Computed values

Calculations on CsPbI3 (cesium lead iodide) (Cmcm, orthorhombic) ((001) biaxial strain, ε = +0.8%) with DFT-r2SCAN yield a median energy of optical transitions of 5.074 eV, a strain energy per atom of 0.340 meV atom⁻¹ and a mean biaxial stress (tension positive) of 0.165 GPa.
With DFT-r2SCAN, we obtain for K2Sn2O5 (potassium tin oxide) (C2/m, monoclinic) a median energy of optical transitions of 8.877 eV.
Calculations on Ag3AlGa2S6 (silver aluminum gallium sulfide) (P31m, trigonal) (P31m ordering, 67% unlike pairs) with MN15-L yield a median energy of optical transitions of 5.950 eV.
Calculations on AuS2TaO7 (Cmcm, orthorhombic) (fixed AgS2TaO7 cell) with rev-vdW-DF2 yield a median energy of optical transitions of 6.568 eV.
Calculations on hexagonal LiO (P6_3/mmc, hexagonal) with TASK yield a median energy of optical transitions of 12.69 eV.
With DFT-PBEsol, we obtain for BaZrTiO5 (barium zirconium titanium oxide) (C2/c, monoclinic) a median energy of optical transitions of 7.406 eV.
With EV93, we obtain for W3MoO12 (I4mm) a median energy of optical transitions of 4.470 eV.
Calculations on orthorhombic CsPbBr3 (uniaxial strain ε = -2.4% along [010]) with DFT-r2SCAN yield a median energy of optical transitions of 6.404 eV, a strain energy per atom of 1.421 meV atom⁻¹ and a uniaxial stress σ (positive in tension) of -0.461 GPa.
With r2SCAN+rVV10, we obtain for AuZnI3 (gold zinc iodide) (C2/m, monoclinic) (fixed InZnI3 cell) (remark: doubtful: a control may not isolate what it is meant to, or may not be quite as described) a median energy of optical transitions of 6.255 eV.
With DFT-r2SCAN, we obtain for K6OSe2 (P-3m1, trigonal) (+3% [1-100]/[0001] shear strain) a median energy of optical transitions of 6.095 eV, a strain energy per atom of 1.088 meV atom⁻¹ and a shear stress component of 0.398 GPa.
With DFT-PBEsol, we obtain for α-PbO2-type SnO2 (Pbcn, orthorhombic) (uniaxial strain ε = -1.2% along [001]) a median energy of optical transitions of 8.265 eV, a strain energy per atom of 1.241 meV atom⁻¹ and a uniaxial stress σ (positive in tension) of -2.604 GPa.
Calculations on RhBiSe (P213) (at 6 GPa) with HSE06+BSE yield a median energy of optical transitions of 2.350 eV.
With DFT-PBEsol, we obtain for Na2MgIBr3 (Immm, orthorhombic) (1.5 GPa) a median energy of optical transitions of 7.579 eV.
With DFT-PBEsol, we obtain for ZnS (zinc sulfide) (P6_3/mmc, hexagonal) a median energy of optical transitions of 5.751 eV.
Calculations on Sr4Hf4O11 (strontium hafnium oxide) (Amm2, orthorhombic) with DFT-r2SCAN yield a median energy of optical transitions of 7.551 eV.
With HSE06+BSE, we obtain for Mg2AsN3 (Cmc2_1, orthorhombic) a median energy of optical transitions of 7.808 eV.
Calculations on Pb6S2SeTe3 (C2/m, monoclinic) ((001) biaxial strain, ε = +1.5%) with DFT-PBEsol yield a median energy of optical transitions of 2.151 eV, a strain energy per atom of 2.786 meV atom⁻¹ and a mean biaxial stress (tension positive) of 1.004 GPa.
Calculations on MgGa2SnO6 (magnesium gallium tin oxide) (P-3m1, trigonal) with rev-vdW-DF2 yield a median energy of optical transitions of 7.954 eV.
With DFT-r2SCAN, we obtain for Ba3V2O8 (barium vanadium oxide) (R-3m, rhombohedral) (uniaxial strain ε = -0.5% along [1-100]) a median energy of optical transitions of 7.991 eV, a strain energy per atom of 0.159 meV atom⁻¹ and a uniaxial stress σ (positive in tension) of -0.417 GPa.
With DFT-r2SCAN, we obtain for Y2ZnSnO6 (C2/m) (at 5 GPa) a median energy of optical transitions of 9.182 eV.
With r2SCAN+D3(BJ), we obtain for N (P6_3/mmc, hexagonal) a median energy of optical transitions of 12.01 eV.
With MVS, we obtain for chalcopyrite CuGaSe2 ((110) biaxial strain, ε = +1.6%) a median energy of optical transitions of 5.485 eV.
With DFT-r2SCAN, we obtain for Sc2VAsO8 (Amm2, orthorhombic) ((001) biaxial strain, ε = +0.75%) a median energy of optical transitions of 7.672 eV, a strain energy per atom of 0.741 meV atom⁻¹ and a mean biaxial stress (tension positive) of 1.450 GPa.
Calculations on β-PbO (Pbcm) with DFT-HSE06 yield a median energy of optical transitions of 5.955 eV.